{"formula": "Ca2OTe", "sg": "I-42d", "xc": "SevenNet-l3i5 (machine-learned potential)", "heat of formation [eV atom⁻¹]": -2.2}
{"formula": "Cu2Cr3", "sg": "I4/mmm, no. 139", "case": "under an applied pressure of 4 GPa", "xc": "MACE-MPA-0 (machine-learned potential)", "remark": "doubtful: it relaxed to a cell whose proportions differ from the given one's by over 8%; without LO-TO splitting", "ω_max(Γ) [cm-1]": 248}
{"formula": "GaAl2BSb4", "sg": "Amm2", "xc": "PET-OMAD-S (machine-learned potential)", "heat of formation [eV atom⁻¹]": 0.1}
{"formula": "NbAlO4", "sg": "Cmmm, no. 65", "xc": "HSE", "calculated lowest direct band-gap energy E_dir [eV]": 3.054, "directional harmonic mean hole mass ⟨1/mh*⟩⁻¹ [m_e]": 1.572, "GH [GPa]": 130.6, "Young's modulus (Voigt–Reuss–Hill average) [GPa]": 329.9, "VRH Poisson's ratio": 0.263, "polycrystalline longitudinal sound velocity [km s⁻¹]": 9.041}
{"formula": "ScMgS2", "sg": "R-3m, no. 166", "xc": "GGA-PBEsol", "heat of formation [eV atom⁻¹]": -1.7}
{"formula": "wurtzite GeC", "sg": "P6_3mc, no. 186", "xc": "LAK", "calculated lowest direct band-gap energy E_dir [eV]": 3.736}
{"formula": "AgPO3", "sg": "C2/m, no. 12", "xc": "LDA", "calculated lowest direct band-gap energy E_dir [eV]": 1.023}
{"formula": "AlB2-type TaB2", "sg": "P6/mmm", "xc": "r²SCAN", "average DOS within approximately ±0.4 eV of the Fermi level [states/eV per atom]": 0.321, "Drude ħω_p (rms average over x, y and z) [eV]": 9.376, "unscreened plasma energy in the basal plane [eV]": 9.240, "ħω_p,c [eV]": 9.641, "ρ0λ averaged over transport directions [10⁻¹⁶ Ω m²]": 5.705, "basal-plane resistivity scaling figure of merit (ρ0λ) [10⁻¹⁶ Ω m²]": 5.792}
{"formula": "Cs3Rb3H3BrCl2", "sg": "Cm", "xc": "vdW-DF3-opt1", "electron band mass [m_e]": 0.49}
{"formula": "Zn2InZr", "sg": "P4/mmm, no. 123", "xc": "HSE", "remark": "doubtful", "Fermi velocity averaged over the Fermi surface [10⁵ m/s]": 6.854}
{"formula": "Zn2PdY3", "sg": "P4/mmm, no. 123", "xc": "HSE", "wavenumber of the lowest-lying optical phonon at the Brillouin zone centre (negative if imaginary) [cm-1]": 71.30}
{"formula": "AlGa3PAs3", "sg": "Pmm2, no. 25", "case": "uniaxial [010] strain of +1.5%", "xc": "GGA-PBEsol", "remark": "doubtful", "mean electronic dielectric constant ε∞": 12.05, "polarization-averaged long-wavelength refractive index": 3.471}
{"formula": "K2Li4BiSb", "sg": "Pmm2", "case": "-2.25% uniaxial strain along [001]", "xc": "MACE-MPA-0 (machine-learned potential)", "remark": "without LO-TO splitting", "ω_max(Γ) [cm-1]": 376}
{"formula": "CdPbTeO6", "sg": "P312", "xc": "MS0", "atomic volume [Å^3/atom]": 14}
{"formula": "In5GaAs2Bi4", "sg": "C2, no. 5", "xc": "r2SCAN+SOC", "heat of formation [eV atom⁻¹]": -0.1}
{"formula": "Cr2Ni3Pt3", "sg": "Fmmm", "xc": "HSE", "remark": "doubtful: the cell isn't fully relaxed", "atomic volume [Å^3/atom]": 14}
{"formula": "Pt2Mo-type MoNi2", "sg": "Immm", "xc": "vdW-DF-cx", "atomic volume [Å^3/atom]": 12}
{"formula": "Ge4Sn", "sg": "R3m", "xc": "optB88-vdW", "heat of formation [eV atom⁻¹]": 0.0}
{"formula": "Zr2Hf3S6Se4", "sg": "P3m1, no. 156", "case": "under an applied pressure of 2 GPa", "xc": "PET-OMat-S+D3(BJ) (machine-learned potential)", "atomic volume [Å^3/atom]": 22}
{"formula": "AlLu", "sg": "Pm-3m, no. 221", "xc": "HSE", "atomic volume [Å^3/atom]": 22}
{"formula": "cubic perovskite NbBaO3", "sg": "Pm-3m, no. 221", "case": "under an applied pressure of 15 GPa", "xc": "LDA", "calculated energy gap [eV]": 0.0}
{"formula": "Sn2GeSi7", "sg": "Imm2, no. 44", "xc": "HSE", "calculated lowest direct band-gap energy E_dir [eV]": 0.622, "directional harmonic mean hole mass ⟨1/mh*⟩⁻¹ [m_e]": 0.176}
{"formula": "Al6CuIr2", "sg": "P-3m1, no. 164", "xc": "PET-OMAD-S (machine-learned potential)", "bulk modulus K [GPa]": 112}
{"formula": "CaLaAuGa", "sg": "F-43m", "xc": "r²SCAN", "density [g/cm³]": 7.240, "average distance from each atom to its closest neighbor [Å]": 3.214, "a-axis length [Å]": 7.422, "average Au-site bond length (8 nearest neighbors) [Å]": 3.214}
{"formula": "Cd3S2Se", "sg": "Cmc2_1, no. 36", "xc": "GW (G0W0 from r2SCAN)", "calculated energy gap [eV]": 2.0}
{"formula": "Pd7V", "sg": "I4/mmm, no. 139", "case": "uniaxial [110] strain of +1%", "xc": "HISS", "average DOS within approximately ±0.2 eV of the Fermi level [states/eV per atom]": 0.386, "strain energy per atom [meV/atom]": 0.943, "uniaxial stress (+ tensile, − compressive) [GPa]": 1.901}
{"formula": "Al3Ag", "sg": "Pmmm, no. 47", "xc": "GGA-PBEsol", "average DOS within approximately ±0.2 eV of the Fermi level [states/eV per atom]": 0.325, "GH [GPa]": 29.11, "Young's modulus (Voigt–Reuss–Hill average) [GPa]": 78.99, "VRH Poisson's ratio": 0.357, "polycrystalline longitudinal sound velocity [km s⁻¹]": 5.220, "aggregate shear-wave velocity VS [km s⁻¹]": 2.463}
{"formula": "BiLu2AsO8", "sg": "C2, no. 5", "case": "+1.2% (001) biaxial strain", "xc": "r²SCAN", "a-axis length [Å]": 7.291, "b lattice parameter [Å]": 11.17}
{"formula": "chalcopyrite CuInS2", "sg": "I-42d", "case": "-1.5% biaxial strain in the (001) plane", "observed": "unstrained CuInS2 (chalcopyrite, I-42d): band gap = 1.53 eV (300 K)", "xc": "HSE", "calculated energy gap [eV]": 1.2}
{"formula": "InCu3Mg3", "sg": "R-3m, no. 166", "xc": "PET-OMat-S (machine-learned potential)", "GH [GPa]": 30.52, "Young's modulus (Voigt–Reuss–Hill average) [GPa]": 78.19, "elastic stiffness coefficient c11 [GPa]": 111.0, "elastic stiffness coefficient c12 [GPa]": 43.54, "elastic stiffness coefficient c13 [GPa]": 28.14, "elastic stiffness coefficient c33 [GPa]": 114.7}
{"formula": "Ag3Mo", "sg": "Pmmm, no. 47", "xc": "SG4", "atomic volume [Å^3/atom]": 16}
{"formula": "Al2ZnGeN4", "sg": "I-42m, no. 121", "xc": "GGA-PBEsol", "atomic volume [Å^3/atom]": 11}